Computed values

1. ordered Hf0.5Zr0.5GeAs [No. 99], neutral Hf vacancy defect (Vac_Hf), 24-atom cell: r2SCAN density of states N(E) averaged over approximately E_F ± 0.4 eV 0.450 states/eV per atom
2. zirconium titanium niobium nitride Zr2TiNbN4 [No. 99], Cl replacing N (Cl_N) (next to 4 Nb, 1 Ti and 1 Zr), 1 in 16: MS-PBEl density of states N(E) averaged over approximately E_F ± 0.4 eV 0.401 states/eV per atom